First-principles data

Task: estimate the rev-vdW-DF2 with HSE06 band edges result for a cerium dopant on an indium site (Ce_In) in InAlP₂ (P-4m2) (Δμi = 0 for all elements, relative to the elemental phases) (remark: not checked against measurements).
Answer: formation energy with Fermi level in mid gap -0.04 eV and most stable charge with Fermi level in mid gap 0.00 e

Q: What does rev-vdW-DF2 with HSE06 band edges give for H on Sb's site in Al4Sb3As (P-43m) (an ordered alloy, with the pure elements as reservoirs) (remark: not checked against measurements)?
A: The formation energy with Fermi level in mid gap is 2.18 eV and the most stable charge with Fermi level in mid gap is 0.00 e.

Task: estimate the HSE06 result for a selenium dopant on a nitrogen site (Se_N) in boron nitride (BN) (F-43m) (Δμi = 0 for all elements, relative to the elemental phases) (remark: not checked against measurements).
Answer: formation energy with Fermi level in mid gap 9.01 eV, most stable charge with Fermi level in mid gap 1 e and formation energy with Fermi level at valence band top (charge +1) 6.11 eV

Task: estimate the rev-vdW-DF2 with HSE06 band edges result for Fe on Al's site in Al2SbAs (P-4m2) (an ordered alloy, with the pure elements as reservoirs) (remark: not checked against measurements).
Answer: formation energy with Fermi level in mid gap 2.08 eV and most stable charge with Fermi level in mid gap 0.00 e

Task: estimate the rev-vdW-DF2 with HSE06 band edges result for a potassium dopant on a magnesium site (K_Mg) in MgZn₇Se₈ (F-43m) (atomically ordered alloy, each species in equilibrium with its pure elemental phase) (remark: not converged with the cell's size; not checked against measurements).
Answer: formation energy with Fermi level in mid gap 2.77 eV and most stable charge with Fermi level in mid gap -1 e

Task: estimate the r2SCAN+rVV10 with HSE06 band edges result for an arsenic dopant on a bismuth site (As_Bi) in BiSbTe₃ (P2/m) (atomically ordered alloy, each species in equilibrium with its pure elemental phase) (remark: an unsure finite-size correction; not checked against measurements).
Answer: formation energy with Fermi level in mid gap 0.80 eV and most stable charge with Fermi level in mid gap 0.00 e

Q: What does r2SCAN+rVV10 with HSE06 band edges give for a germanium dopant on a molybdenum site (Ge_Mo) in hexagonal molybdenum ditelluride (Δμi = 0 for all elements, relative to the elemental phases) (remark: not converged with the cell's size; not checked against measurements)?
A: The formation energy with Fermi level in mid gap is 3.07 eV and the most stable charge with Fermi level in mid gap is 0.00 e.

Task: estimate the HSE06 result for an interstitial palladium atom (Pdᵢ) in MgZnSe₂ (P-4m2) (atomically ordered alloy, each species in equilibrium with its pure elemental phase) (remark: a lower state may be missing; a hybrid suits this metal reservoir poorly; not checked against measurements).
Answer: formation energy with Fermi level in mid gap 0.78 eV, most stable charge with Fermi level in mid gap 0.00 e, formation energy with Fermi level at valence band top (charge +2) -0.14 eV, formation energy with Fermi level at valence band top (charge +1) -0.02 eV and formation energy with Fermi level at valence band top (charge 0) 0.78 eV

Task: estimate the HSE06 result for H on S's site in stibnite Sb2S3 (Pnma) (on the 4c site with 3 Sb neighbours at a mean 2.75 Å, with the pure elements as reservoirs) (remark: not checked against measurements).
Answer: formation energy with Fermi level in mid gap 1.05 eV, most stable charge with Fermi level in mid gap 1 e, formation energy with Fermi level at valence band top (charge +1) 0.13 eV and formation energy with Fermi level at valence band top (charge -1) 2.81 eV

Q: What does rev-vdW-DF2 with HSE06 band edges give for a zirconium dopant on a zinc site (Zr_Zn) in MgZnO₂ (Pmc2₁) (atomically ordered alloy, each species in equilibrium with its pure elemental phase) (remark: an unsure finite-size correction; not checked against measurements)?
A: The formation energy with Fermi level in mid gap is -4.72 eV and the most stable charge with Fermi level in mid gap is 2 e.

Task: estimate the r2SCAN with HSE06 band edges result for an oxygen dopant on an arsenic site (O_As) in Al₈SbAs₇ (F-43m) (ordered alloy, Wyckoff 24g, coordinated by 4 Al at an average 2.47 Å, chemical potentials set to the elemental phases (all Δμ = 0)) (remark: not checked against measurements).
Answer: formation energy with Fermi level in mid gap -1.56 eV and most stable charge with Fermi level in mid gap 1 e

Q: What does rev-vdW-DF2 with HSE06 band edges give for a manganese dopant on a titanium site (Mn_Ti) in tetragonal PTO (Δμi = 0 for all elements, relative to the elemental phases) (remark: not checked against measurements)?
A: The formation energy with Fermi level in mid gap is 4.57 eV and the most stable charge with Fermi level in mid gap is 0.00 e.